Calculated properties

manganese bromide [#58] by r²SCAN+U+rVV10 → mass per unit volume 4.50 g cm⁻³ [measured: MnBr2 (P-3m1): density = 4.38 g/cm³ (given as specific gravity)]